| Compound | Space group | Theory | Result |
|---|---|---|---|
| Zn5Al | #65 | r²SCAN, fully quasi-harmonic | αV/3 at 300 K (r2SCAN, full QHA) 38.0 ppm/°C |
| LiRh2P | Fm-3m | r²SCAN | αV/3 at 300 K (r2SCAN, full QHA) 14.9 ppm/°C; r2SCAN phonon-mode CTE compensation ratio −α_neg/α_pos at 300 K 0.0 % |
| half-Heusler MgNiSb | - | r²SCAN | αV/3 at 300 K (r2SCAN, full QHA) 14.6 ppm/°C; percentage of the positive CTE contribution offset by negative-Grüneisen modes at 300 K (r2SCAN) 0.0 % |
| MgPd6SnB | #216 | r²SCAN | αV/3 at 300 K (r2SCAN, full QHA) 15.9 ppm/°C; r2SCAN phonon-mode CTE compensation ratio −α_neg/α_pos at 300 K 0.0 % |
| half-Heusler ZrIrSb | - | r²SCAN, fully quasi-harmonic | αV/3 at 300 K (r2SCAN, full QHA) 6.7 ppm/°C |
| Y2Ir3Al9 | #63 | r²SCAN | αV/3 at 300 K (r2SCAN, full QHA) 8.7 ppm/°C; percentage of the positive CTE contribution offset by negative-Grüneisen modes at 300 K (r2SCAN) 0.0 % |
| SrCdSbH | #129 | r²SCAN | αV/3 at 300 K (r2SCAN, full QHA) 20.8 ppm/°C; r2SCAN phonon-mode CTE compensation ratio −α_neg/α_pos at 300 K 0.0 %; adiabatic temperature rise per unit pressure at 300 K from r2SCAN 11.5 K/GPa |
| VCoB3 | Cmcm | r²SCAN | αV/3 at 300 K (r2SCAN, full QHA) 6.2 ppm/°C; percentage of the positive CTE contribution offset by negative-Grüneisen modes at 300 K (r2SCAN) 0.0 % |